DFT results

Q: What does r²SCAN give for CoNi4Zn (No. 123)?
A: The electrons per atom (filled shells, Co 3d) is 7.7, the band centre from the Fermi level (filled shells, Co 3d) is -2.91 eV, the electrons per atom (filled shells, Ni 3d) is 8.9, the band centre from the Fermi level (filled shells, Ni 3d) is -2.11 eV, the electrons per atom (filled shells, Zn 3d) is 10 and the band centre from the Fermi level (filled shells, Zn 3d) is -7.59 eV.

Q: What does r²SCAN give for ordered ScAs0.2P0.8 (No. 87)?
A: The permittivity at 633 nm (ε1) is 8.1 and the permittivity at 633 nm (ε2) is 14.